DFT results

With r2SCAN + a Boltzmann size-effect model, we obtain for orthorhombic ScPtGa in Pnma, No. 62 ((100) top surface, current along [010], single crystal with fully diffuse surfaces) (remark: not checked against measurements; its bulk resistivity comes from a calculation that missed its lab check) a thin-film resistivity at 295 K (5 nm thick) of 37.8 μΩ cm, a thin-film resistivity at 295 K (10 nm thick) of 32.6 μΩ cm and a thin-film resistivity at 295 K (20 nm thick) of 29.9 μΩ cm.
Calculations on orthorhombic Pd$_{3}$Be in Cmcm, No. 63 (averaged over orientations, single crystal with fully diffuse surfaces) with RPBE + a Boltzmann size-effect model (remark: not checked against measurements; its bulk resistivity comes from a calculation that missed its lab check) yield a thin-film resistivity at 295 K (5 nm thick) of 18.4 μΩ cm, a thin-film resistivity at 295 K (10 nm thick) of 12.8 μΩ cm, a thin-film resistivity at 295 K (20 nm thick) of 9.64 μΩ cm and a thin-film resistivity at 295 K (50 nm thick) of 7.66 μΩ cm.
Calculations on LiRh3 in Imm2 ((100) top surface, current along [001], single crystal with fully diffuse surfaces) with r2SCAN + a Boltzmann size-effect model (remark: not checked against measurements; its bulk resistivity comes from a calculation that missed its lab check) yield a thin-film resistivity at 295 K (5 nm thick) of 20.3 μΩ cm, a thin-film resistivity at 295 K (10 nm thick) of 16.0 μΩ cm and a thin-film resistivity at 295 K (20 nm thick) of 13.9 μΩ cm.